DFT results

HSE06 run on CuFMgO4S [P-1, #2] finished: calculated smallest direct band-gap energy Eg,dir = 4.22 eV